ThB6 in Pm-3m (-0.8% biaxial strain in the (001) plane) was studied in GGA-PBEsol, where its density of states N(E) averaged over approximately E_F ± 0.2 eV equals 0.220 states/eV per atom, its strain energy per atom equals 2.232 meV/atom and its direction-averaged in-plane stress σ_ip (positive for tension) equals -4.699 GPa.
Within BLYP, Pt3Zn3Sn2 in Pm (shear strain of +2.4% between the [010] and [100] directions) (remark: doubtful: it relaxed to a cell whose proportions differ from the given one's by over 8%) is found to have a density of states N(E) averaged over approximately E_F ± 0.2 eV of 0.332 states/eV per atom, a strain energy per atom of 1.465 meV/atom and a tangential stress of 0.964 GPa.
ordered Hf0.75Zr0.25C in R-3m (-1.5% strain applied along the [0001] axis) was studied in GGA-PBEsol, where its density of states N(E) averaged over approximately E_F ± 0.2 eV equals 0.142 states/eV per atom.
CoRu in R-3m was studied in GGA-PBEsol (remark: doubtful), where its density of states N(E) averaged over approximately E_F ± 0.2 eV equals 1.395 states/eV per atom, its near-E_F spin polarization equals 3.07 % and its maximum local spin moment equals 0.638 μ_B.
PbZn4Se5 in I4/mmm (under 3 GPa pressure) was studied in optB88-vdW (remark: doubtful), where its density of states N(E) averaged over approximately E_F ± 0.2 eV equals 0.143 states/eV per atom.
ZrPt in Pm-3m was studied in GGA-PBEsol, where its density of states N(E) averaged over approximately E_F ± 0.2 eV equals 0.984 states/eV per atom.
Within LAK, Sr2FePtO6 in P4/mmm is found to have a density of states N(E) averaged over approximately E_F ± 0.2 eV of 0.366 states/eV per atom, a near-E_F spin polarization of -42.46 % and a maximum local spin moment of 3.685 μ_B.
Within GGA-PBEsol, Pt4GeSi in P-6m2 is found to have a density of states N(E) averaged over approximately E_F ± 0.2 eV of 0.453 states/eV per atom.
ordered Zr0.25Ti0.75Si in Pm (-1.2% strain applied along the [100] axis) was studied in GGA-PBEsol, where its density of states N(E) averaged over approximately E_F ± 0.2 eV equals 0.291 states/eV per atom, its strain energy per atom equals 1.908 meV/atom and its tension-positive uniaxial stress equals -3.413 GPa.
Within GGA-PBE, Ca2Cd6SiGe in P4mm (-2.4% uniaxial strain along [001], other dimensions held) (remark: doubtful) is found to have a density of states N(E) averaged over approximately E_F ± 0.2 eV of 0.327 states/eV per atom.
HfTaN2 in P-6m2 was studied in GGA-PBE, where its density of states N(E) averaged over approximately E_F ± 0.2 eV equals 0.483 states/eV per atom and its average Fermi velocity equals 3.545 10⁵ m/s.
VTiCN in P4/mmm (uniaxial ε_[001] = +2%, ε_⊥ = 0) was studied in r²SCAN, where its density of states N(E) averaged over approximately E_F ± 0.2 eV equals 0.534 states/eV per atom and its average Fermi velocity equals 4.939 10⁵ m/s.